Simulation summary

We ran PET-OMat-S (machine-learned potential) on Cu3Co (Pmm2) and found that its shear modulus (Hill average) is 57.48 GPa, its Young's modulus (Hill average) is 153.4 GPa, its Poisson's ratio (Hill average) is 0.335, its longitudinal speed of sound in a polycrystal is 5.083 km/s, its transverse speed of sound in a polycrystal is 2.534 km/s and its elastic Debye temperature is 374.2 K.